First-principles data

Formula  System  Functional  Remark  Result
pristine W(110)  reaction [C4H9S]* + Mo(C6H6)2 → [C4H9S]Mo(C6H6)* + C6H6 at a full inhibitor layer of butanethiol (bound by BuSH → C4H9S* + ½ H2; 6.1 per nm²), less one molecule per cell,, 1.48 nm² surface unit cell, gas-phase pressure of 10 Pa  transition-state theory on r2SCAN+rVV10  not checked against measurements; from a constrained structure, not a true saddle; the reference layer relaxed to a lower form; the top is only an upper limit; the top may be a constrained point on the way into the layer; with estimated vibrations  log10 of the frequency factor for reaction of the adsorbed molecule in s⁻¹ at 250 °C 11.9; log k (base 10, k in s⁻¹) for the surface reaction from the adsorbed state at 250 °C -22.5
bare c-TaN(100) (distorted)  reaction [C2H5O]* + HfCl4 → Cl* + [C2H5O]HfCl3 at a full inhibitor layer of ethanol (bound by EtOH → C2H5O* + ½ H2; 7.8 per nm²), less one molecule per cell,, 1.54 nm² surface unit cell  r2SCAN+rVV10  not checked against measurements; the ideal slab's distortion is peculiar to this cell  reaction energy from the separated reactants to the separated products 0.03 eV
amorphous Al2O3 with 7.2×10¹⁴ OH/cm²  reaction O-[C3H9Si]* + MoO2(acac)2 → O-MoO(acac)2(O[C3H9Si])* (MoO2(acac)2 = bis(acetylacetonato)dioxomolybdenum) at a full inhibitor layer of (dimethylamino)trimethylsilane (bound by SiMe3(NMe2) + H* → SiC3H9* + C2H7N; 2.7 per nm²), less one molecule per cell,, 1.11 nm² surface unit cell  ωB97M-V//r2SCAN+rVV10  not checked against measurements; one patch of a glass that a learned potential made; the slab has a lower form  reaction energy to the adsorbed products, relative to the separated reactants -1.15 eV
Ru(0001) + (2×2)-O_hcp at θ = 1/4  reaction HfCl4 → HfCl3* + Cl* at a full inhibitor layer of aniline (bound by aniline → C6H6N* + ½ H2; 4.0 per nm²), 1.76 nm² surface unit cell, gas-phase pressure of 10 Pa  transition-state theory on r2SCAN+rVV10  not checked against measurements; an inhibitor lifts off the surface, over an unknown barrier; from a constrained structure, not a true saddle; includes a rearrangement of the surface; other bonds change too; the inhibitors move aside, over an unknown barrier; the product can fall back, so it assumes a further step that takes 1 s; the top may be a constrained point on the way into the layer; with estimated vibrations  log10 of the site-normalised net rate (s⁻¹) at 150 °C, parallel reactions not considered -5.5; log10 of the site-normalised net rate (s⁻¹) at 250 °C, parallel reactions not considered -6.4; log10 of the site-normalised net rate (s⁻¹) at 350 °C, parallel reactions not considered -7.5